| compound | symmetry | system | functional | result |
|---|---|---|---|---|
| PbSnSSe | R3m, #160 | (11-20) slab, 10.5 Å thick layer | HSE06 | ⟨d_NN⟩ 2.678 Å; film thickness t from the outermost nuclear positions 8.430 Å; shortest interatomic distance 2.445 Å |
| SrMg5In6 | Cmmm, #65 | (010) slab, 14.2 Å thick layer | r²SCAN | ⟨d_NN⟩ 3.134 Å; film thickness t from the outermost nuclear positions 12.11 Å; shortest interatomic distance 3.059 Å |
| YFe4Sn6 | - | film with its surfaces parallel to the (001) planes, around 9 Å in thickness, indices relative to the ordered structure's axes, outermost Sn exchanged for Pb | PBEsol | ⟨d_NN⟩ 2.567 Å; vertical distance between the top and bottom atoms 9.553 Å; distance from a substituted site to the nearest host atom in the film 2.828 Å |
| Ra2SrPo3 | P-3m1, #164 | (10-10) slab, 4.4 Å thick layer | PBEsol | ⟨d_NN⟩ 3.363 Å; film thickness t from the outermost nuclear positions 3.843 Å; shortest interatomic distance 3.341 Å |
| CuBiO3 | Pnma, #62 | (100) slab, 13.2 Å thick layer | PBEsol | ⟨d_NN⟩ 1.939 Å; film thickness t from the outermost nuclear positions 11.23 Å; shortest interatomic distance 1.831 Å |
| In6Sn | R-3, #148 | (11-20) slab, 14.0 Å thick layer | PBEsol | ⟨d_NN⟩ 3.175 Å; film thickness t from the outermost nuclear positions 12.68 Å; shortest interatomic distance 3.147 Å |
| Y3AuAl3Ge2 | P-62m, #189 | (10-10) slab, 6.0 Å thick layer | r²SCAN | ⟨d_NN⟩ 2.768 Å; film thickness t from the outermost nuclear positions 4.956 Å; shortest interatomic distance 2.670 Å |
| Au2In | I4/mcm, #140 | (101) slab, 13.6 Å thick layer | r²SCAN | ⟨d_NN⟩ 2.793 Å; film thickness t from the outermost nuclear positions 11.93 Å; shortest interatomic distance 2.757 Å |
| K4BeP2 | R-3m, #166 | (11-20) slab, 5.5 Å thick layer | HSE06 | ⟨d_NN⟩ 2.582 Å; film thickness t from the outermost nuclear positions 3.516 Å; shortest interatomic distance 1.975 Å |
| CsRbTlSb | Imm2, #44 | (010) slab, 12.4 Å thick layer | HSE06 | ⟨d_NN⟩ 3.374 Å; film thickness t from the outermost nuclear positions 10.84 Å; shortest interatomic distance 2.992 Å |
| Ti2IrSi2 | C2/m, #12 | (010) slab, 7.7 Å thick layer | r²SCAN | ⟨d_NN⟩ 2.418 Å; film thickness t from the outermost nuclear positions 6.822 Å; shortest interatomic distance 2.279 Å |
| IrSbAs | P21/c, #14 | (001) slab, 8.8 Å thick layer | r²SCAN | ⟨d_NN⟩ 2.458 Å; film thickness t from the outermost nuclear positions 7.060 Å; shortest interatomic distance 2.361 Å |
| LaYAsSb | R3m, #160 | (11-20) slab, 6.5 Å thick layer | r²SCAN | ⟨d_NN⟩ 2.950 Å; film thickness t from the outermost nuclear positions 4.830 Å; shortest interatomic distance 2.877 Å |
| Sc2Se3 | P-3m1, #164 | nanosheet, 3 layers thick | HSE06+D3 | ⟨d_NN⟩ 2.646 Å; vertical distance between the top and bottom atoms 25.54 Å; mean interlayer d-spacing 9.655 Å |
| Mg3La2Pd2 | C2/m | (100) surface, 4.8 Å film | r²SCAN | ⟨d_NN⟩ 2.648 Å; film thickness t from the outermost nuclear positions 2.981 Å; shortest interatomic distance 2.606 Å |
| AlCu | P21/m | (010) surface, 10.0 Å film | r²SCAN | ⟨d_NN⟩ 2.486 Å; film thickness t from the outermost nuclear positions 8.096 Å; shortest interatomic distance 2.449 Å |
| Sr2AgZn | Amm2, #38 | (010) slab, 6.8 Å thick layer | r²SCAN | ⟨d_NN⟩ 3.002 Å; film thickness t from the outermost nuclear positions 4.487 Å; shortest interatomic distance 2.663 Å |
| Ti3W | Cmcm, #63 | (001) slab, 4.4 Å thick layer | r²SCAN | ⟨d_NN⟩ 2.520 Å; film thickness t from the outermost nuclear positions 2.350 Å; shortest interatomic distance 2.507 Å |
| Sr3PdSn3Bi2 | P-62m, #189 | (10-10) slab, 21.2 Å thick layer | r²SCAN | ⟨d_NN⟩ 3.055 Å; film thickness t from the outermost nuclear positions 19.76 Å; shortest interatomic distance 2.826 Å |
| TaCo4Al3 | I4/mmm, #139 | (100) slab, 4.1 Å thick layer | r²SCAN | ⟨d_NN⟩ 2.443 Å; film thickness t from the outermost nuclear positions 2.136 Å; shortest interatomic distance 2.418 Å |
| CaZrIr2Al | I-4m2, #119 | (100) slab, 8.4 Å thick layer | r²SCAN | ⟨d_NN⟩ 2.625 Å; film thickness t from the outermost nuclear positions 6.532 Å; shortest interatomic distance 2.459 Å |
| Mn4AlC2As | P-6m2, #187 | (11-20) slab, 5.8 Å thick layer | PBEsol | ⟨d_NN⟩ 2.037 Å; film thickness t from the outermost nuclear positions 5.196 Å; shortest interatomic distance 1.851 Å |
| Ti2GaC | R-3m, #166 | (11-20) slab, 9.1 Å thick layer | r²SCAN | ⟨d_NN⟩ 2.221 Å; film thickness t from the outermost nuclear positions 7.557 Å; shortest interatomic distance 2.012 Å |
| Zr4NbN4 | I4/m | (100) surface, 3.5 Å film | r²SCAN | ⟨d_NN⟩ 2.118 Å; film thickness t from the outermost nuclear positions 2.921 Å; shortest interatomic distance 2.095 Å |
| Sc4RuZnGa2 | R-3m, #166 | (10-10) slab, 4.0 Å thick layer | r²SCAN | ⟨d_NN⟩ 2.682 Å; film thickness t from the outermost nuclear positions 3.398 Å; shortest interatomic distance 2.328 Å |
| WVO4 | P-421m, #113 | (100) slab, 9.4 Å thick layer | r²SCAN | ⟨d_NN⟩ 1.888 Å; film thickness t from the outermost nuclear positions 9.623 Å; shortest interatomic distance 1.821 Å |
| CdZn2O3 | I-4m2 | (100) surface, 9.9 Å film | HSE06 | ⟨d_NN⟩ 1.973 Å; film thickness t from the outermost nuclear positions 8.468 Å; shortest interatomic distance 1.861 Å |
| Ti2In2N | R-3m, #166 | (11-20) slab, 7.8 Å thick layer | r²SCAN | ⟨d_NN⟩ 2.350 Å; film thickness t from the outermost nuclear positions 6.595 Å; shortest interatomic distance 1.934 Å |
| Ti | P6/mmm | (10-11) surface, 20.5 Å film | r²SCAN | ⟨d_NN⟩ 2.677 Å; film thickness t from the outermost nuclear positions 19.16 Å; shortest interatomic distance 2.628 Å |
| CsBF4 | Pnma, #62 | (010) slab, 8.7 Å thick layer | HSE06 | ⟨d_NN⟩ 1.667 Å; film thickness t from the outermost nuclear positions 8.068 Å; shortest interatomic distance 1.384 Å |
| HfCo4Ge6 | I-42m, #121 | (001) slab, 8.5 Å thick layer | r²SCAN | ⟨d_NN⟩ 2.343 Å; film thickness t from the outermost nuclear positions 8.084 Å; shortest interatomic distance 2.264 Å |
| CdSnZn2Te4 | I-4, #82 | (100) slab, 9.8 Å thick layer | HSE06 | ⟨d_NN⟩ 2.666 Å; film thickness t from the outermost nuclear positions 9.400 Å; shortest interatomic distance 2.515 Å |